reaction Ru(C6H6)(chd)* → Ru(cyclo[CH2CHCHCHCHCH])(C6H6)* + H* on Ru(0001), chd: 1,3-cyclohexadiene
functional: r2SCAN+rVV10//rev-vdW-DF2
remark: this method puts whole depositions too far uphill
reaction energy (each species adsorbed separately): -2.85 eV

gaseous SnMe3(tBu)⁺, doublet, cation of: (tert-butyl)trimethyltin
functional: ωB97X-D3(BJ)
Hirshfeld charge on the Sn atom: 0.63 e
Hirshfeld charge on each methyl ligand: -0.01 e
Hirshfeld charge on the tert-butyl ligand: 0.41 e
Hirshfeld spin population on the Sn atom: 0.18
Hirshfeld spin population on each methyl ligand: 0.03
Hirshfeld spin population on the tert-butyl ligand: 0.74

intermediate in the aqueous cleavage of the Si-Si bond of Si(SiH3)3-SiH3 (a cluster model of silicon) by OH⁻, 3 further explicit waters, etchant at 1 mol/L, direct path with no adduct; at this point: with the bond broken and a new group on the center
functional: ωB97M-V/SMD//B3LYP-D4
Si-Si Wiberg bond order (bond to the leaving group): 0.37
intrinsic atomic orbital charge on the central Si: 0.39 e
intrinsic atomic orbital charge on the leaving Si: -0.08 e
Si-O Wiberg bond order (new bond): 0.53

Si₄O₅N₂/Si(001) stack, O atom (bonded to 2 Si at 1.62 to 1.65 Å with an angle of 166°; 3.3 Å from the defect's centre; 0.6 Å into the amorphous Si4O5N2 from the interface) at a Si dangling bond (backed by three Si, a centre of the Pb family) with added F (charge 0; 0.9 Å into the Si from the interface) in a stack
functional: HSE06 ΔSCF
remark: atoms' shifts narrowly missed their lab check; one small model of the interface
core-level O 1s binding-energy shift (relative to the mean line inside the amorphous Si4O5N2 without the defect): -0.84 eV

CH3CH2CH adsorbed on Si-terminated PtSi(011) (axes b < a < c)
functional: rev-vdW-DF2
net Bader charge on the adsorbate: -0.73 e
work function change on adsorption (one adsorbate per 1.58 nm²): -0.24 eV
highest harmonic wavenumber of the adsorbate: 3009 cm-1

the gas-phase dissociative ionization e⁻ + RuH2(CO)3 → RuH2(CO)2 + CO⁺ + 2 e⁻
functional: PBE0-D3(BJ)//ωB97X-D3(BJ)
remark: not checked against measurements
thermochemical threshold energy at 0 K: 15.68 eV

native copper oxide modeled as Cu₂O(100) with 5.6 bridging OH nm⁻², reaction O-H* + Hf(NEtMe)4 → O-Hf(NEtMe)3* + HNEtMe (Hf(NEtMe)4 = tetrakis(ethylmethylamido)hafnium), 1.43 nm² cell
functional: optB88-vdW//r2SCAN+rVV10
remark: not checked against measurements
reaction energy (from the separated reactants to the adsorbed products): -2.41 eV
reaction energy (from the separated reactants to the separated products): -1.82 eV
desorption energy of the gaseous product: 0.59 eV

gaseous IrI(CO)3⁻, doublet, anion of: tricarbonyliodoiridium
functional: ωB97X-D3(BJ)
highest Hirshfeld spin population on one carbonyl ligand: 0.20

a-InGaZnO (In:Ga:Zn = 3:1:2), O atom (bonded to 3 In and 1 Zn at 1.93 to 2.36 Å), defect-free, quenched sample 7
functional: DFT-r2SCAN
remark: such values missed their lab check; a learned potential made the glass
quadrupole coupling C_Q of ¹⁷O: 3.33 MHz
field-gradient asymmetry η: 0.56

wz-GaN with a cation-site La concentration of 8.33%, (0001) film at -3% biaxial strain, one quasi-random Ga44La4N48 cell
functional: r2SCAN+rVV10
mean Bader charge of Ga: 1.66 e
mean Bader charge of La: 1.83 e
mean Bader charge of N: -1.67 e

an O vacancy in amorphous In-Ga oxide (In:Ga = 1:1), 180-atom sample no. 8
functional: HISS + transition-state theory with r2SCAN prefactors
remark: a learned potential made the glass; not checked against measurements
log10 of the defect's diffusivity in cm²/s (charge +2, at 100 °C): -26.1
log10 of the defect's diffusivity in cm²/s (charge +2, at 200 °C): -21.0
log10 of the defect's diffusivity in cm²/s (charge +2, at 300 °C): -17.7
log10 of the defect's diffusivity in cm²/s (charge +2, at 400 °C): -15.3

a-Al₂O₃ with a surface OH coverage of 7.2 per nm², reaction HfCp(OMe)3 → Hf(C5H5)(OMe)2* + OMe* (HfCp(OMe)3 = (cyclopentadienyl)trimethoxohafnium), 1.11 nm² cell
functional: HSE06-D3(BJ)//r2SCAN+rVV10
remark: not checked against measurements; one patch of a glass that a learned potential made; the slab has a lower form
reaction energy (from the separated reactants to the adsorbed products): -1.64 eV

bond scission of adsorbed MoOI₂ that gives MoI₂* and O* on molybdenum (110)
functional: harmonic transition-state theory on r2SCAN+rVV10//rev-vdW-DF2
remark: the same calculation in rev-vdW-DF2 missed its lab check on barriers; a bond is so stretched that an adsorbate may be little more than its pieces; the saddle has no imaginary mode on a rigid slab
log10 of the backward rate constant in s⁻¹ (300 °C, per site at unit coverages): 6.5

ZrO2 (Pca21), Sc on Zr's site, with the pure elements as reservoirs
functional: r2SCAN with HSE06 band edges
remark: not checked against measurements
formation energy with Fermi level in mid gap: 0.80 eV
most stable charge with Fermi level in mid gap: -1 e

Al₃Nb (I4/mmm), random substitution of aluminum by niobium, D022 structure, 12.0 per 100 lattice sites, or 16% of the Al sites
functional: DFT-PBEsol
density of states at the Fermi level: 0.42 states/(eV atom)

gas-phase ion-pair formation e⁻ + Ru(chd)(CO)2 → Ru(chd)(CO)⁻ + CO⁺ + e⁻, chd: 1,3-cyclohexadiene
functional: PBE0-D3(BJ)//ωB97X-D3(BJ)
remark: not checked against measurements
thermochemical threshold energy at 0 K: 15.17 eV